Simulation summary

We ran r2SCAN+D3(BJ)-ATM on the (0 1 0) facet of monoclinic Y6GaTe5 (C2/m, No. 12) (12.8 Å thick film) and found that its work function Φ is 2.89 eV. We ran r2SCAN+SOC on the Se_Te defect (site 1 of 2) in monoclinic Y4SnPTe2 (P2/m, No. 10) (1/8 substitution) (remark: doubtful: it includes the strain energy of another functional's geometry) and found that its substitutional energy is -0.54 eV.